Computed values

a-SiO2 (4.1 OH/nm²), band of the Hf-N stretch of N bonded to two C and Hf (mixed with the rock of CH3 bonded to C; 2 modes per cell) at the reacting site after the step O-H* + O-Hf(NEtMe)3* → (O)2Hf(NEtMe)2* + HNEtMe (earlier: Hf(NEtMe)4 binds at O-H and loses NEtMe as HNEtMe), A_cell = 1.5 nm² by rev-vdW-DF2 (remark: not checked against measurements; one small patch, and a learned potential made the glass; the product may have lower forms) => IIR per cell (E ⊥ surface) 9.9 km/mol